Simulation summary

| Formula | Symmetry | Case | Method | Remark | Result | experiment |
|---|---|---|---|---|---|---|
| (10-10) zinc telluride surface | P6$_{4}$22 | 9.9 Å film | GGA-PBE | - | electron affinity 3.79 eV | ZnTe (zincblende, F-43m): electron affinity = 3.53 eV |
| vulcanite (copper(II) telluride) | Pmmn | two-dimensional structure, 2 layers | PBE+D3(BJ) | - | electron work function 4.33 eV | - |
| (110) L10 PdHg surface | - | 6.3 Å film | DFT-LDA | - | electron work function 4.85 eV | - |
| PdTaNbSe$_{6}$ | Cm | - | rVV10 | doubtful: it includes the strain energy of another functional's geometry | formation enthalpy -0.59 eV/atom | - |
| YAl3N4 | Cm | C substituting for N (site 3 of 8), 12.5% C | DFT-LDA | - | M$_{tot}$ per cell 1 Bohr magnetons; largest single-site spin moment (m$_{max}$) 0.650 Bohr magnetons | - |
| titanium | - | (0001)-oriented film, about 9 Å thick, with Nb for the outermost Ti | GGA-PBE | - | N(E) within ~0.2 eV of E$_{F}$ 1.894 states/eV per atom | - |
| MgAl4 | P-1 | - | PET-OMAD-S (machine-learned potential) | doubtful | formation enthalpy 0.02 eV/atom | - |
| (010) HfSnO$_{4}$ surface | Cmmm | 10.4 Å film | GGA-PBE | - | average nearest-neighbor distance ⟨d$_{NN}$⟩ 2.035 Å; film thickness (nucleus to nucleus) 9.610 Å; closest atom–atom distance 1.984 Å | - |
| ordered Ga$_{0.5}$Al$_{0.5}$As$_{0.5}$Sb$_{0.5}$ | Pmm2 | $\mathrm{Zn_{Ga}}$ defect, 1 in 8 | PET-OMat-S+D3(BJ) (machine-learned potential) | - | ΔE$_{sub}$ 0.42 eV | - |
| (010) disilicon carbide surface | C222$_{1}$ | 3.7 Å film | GGA-PBEsol | - | theoretical energy band gap 0.00 eV | - |
| Ca2HfZrS6 | R3 | neutral Ca interstitial, 30-atom cell, from the pure elements | r²SCAN | doubtful: it includes the strain energy of another functional's geometry | E$_{form}$ -1.90 eV | - |
| wurtzite BAs | P63mc | neutral As vacancy, 36-atom cell | DFT-LDA | doubtful | M$_{tot}$ per cell 0.028 Bohr magnetons; largest single-site spin moment (m$_{max}$) 0.004 Bohr magnetons | - |